Calculated properties

Calculations on a two-dimensional crystal of Bi₂S₂Se (No. 166) (layer count 1) with HSE06+D3 yield a valence band maximum below the vacuum level of 6.84 eV.

With r²SCAN, we obtain for the (001) facet of CoPTe (No. 198) (film 11.5 angstroms in thickness) a valence band maximum below the vacuum level of 4.90 eV.

With r²SCAN, we obtain for the (010) surface of AgZnGaSe3 (Cm) (8.0 Å film) a valence band maximum below the vacuum level of 5.88 eV.

Calculations on a two-dimensional crystal of BiSeBr (bismuth selenobromide) (No. 186) (3L) with MS2 (remark: doubtful) yield a valence band maximum below the vacuum level of 6.62 eV.

With r²SCAN, we obtain for a (110) film of Cd2ZnSe3 (about 8 Å thick ({21-30} on the underlying hexagonal axes), with S for the outermost Se) a valence band maximum below the vacuum level of 6.12 eV.

Calculations on the (100) surface of KNa2P (Pmmn) (4.9 Å film) with HSE06 yield a valence band maximum below the vacuum level of 2.74 eV.

With r2SCAN+D3(BJ)-ATM, we obtain for the (10-10) surface of BaO (P63/mmc) (7.8 Å film) a valence band maximum below the vacuum level of 2.90 eV. When BaO (Fm-3m) is measured, the ionisation energy is 5 eV (photoemission threshold).

With HSE06, we obtain for the (112̄0) facet of Zr₂N₂Te (No. 194) (film 3.7 angstroms in thickness) a valence band maximum below the vacuum level of 5.95 eV.

With rVV10, we obtain for a two-dimensional crystal of In₂S₂Se (No. 166) (layer count 1) a valence band maximum below the vacuum level of 6.59 eV.

Calculations on the (100) facet of MgHg₂Zn₂Te₅ (No. 119) (film 4.5 angstroms in thickness) with PBEsol yield a valence band maximum below the vacuum level of 5.12 eV.

With HSE06, we obtain for the (100) surface of Ga4GeSb2Te (I-42m) (6.0 Å film) a valence band maximum below the vacuum level of 4.98 eV.

Calculations on the (100) surface of Cd5S3Te2 (Imm2) (4.3 Å film) with HSE06 yield a valence band maximum below the vacuum level of 6.30 eV.

Calculations on the (100) facet of Ba₂Cu₂Cd₂S₅ (No. 12) (film 13.2 angstroms in thickness) with BEEF-vdW yield a valence band maximum below the vacuum level of 3.98 eV.

With r2SCAN+D3(BJ)-ATM, we obtain for the (100) facet of Ba₅Se₄Te (No. 71) (film 7.0 angstroms in thickness) a valence band maximum below the vacuum level of 3.70 eV.

With r²SCAN, we obtain for the (010) surface of InGa3AlP5 (Cm) (7.8 Å film) a valence band maximum below the vacuum level of 5.67 eV.

With r2SCAN+rVV10, we obtain for the (010) facet of sigma-nickel(II) pyrophosphate (film 14.7 angstroms in thickness) (remark: not the ground state) a valence band maximum below the vacuum level of 7.05 eV.